Calculated properties

B on Cu's site in amorphous Cu50Ta50, mean over sites | RPBE on r2SCAN geometries (remark: not checked against measurements; a learned potential made the glass; only 1 site gave a value; sites were chosen for an easy hop of the host's atom) | attractive interaction energy with a neighbouring Cu vacancy (negative if repulsive): 0.15 eV | hopping barrier to a neighbouring vacant Cu site: 0.92 eV